Simulation summary

rhombohedral Al2PAs (R3m, no. 160) by GFN1-xTB (tight binding) → compression modulus 68 GPa
cubic La3InC (Pm-3m, no. 221) by PBEsol (remark: doubtful: it includes the strain energy of another functional's geometry) → E_form -0.31 eV/atom